* V3SnN in No. 221: GAM formation energy from the elements -0.3 eV atom⁻¹
* WMoSi2 in No. 187: PET-OMAD-S (machine-learned potential) formation energy from the elements -0.3 eV atom⁻¹
* HgGa4Sb4S in No. 160: WC (remark: doubtful: it includes the strain energy of another functional's geometry) formation energy from the elements -0.2 eV atom⁻¹
* V3PtN in Pm-3m: DFT-PBEsol formation energy from the elements -0.9 eV atom⁻¹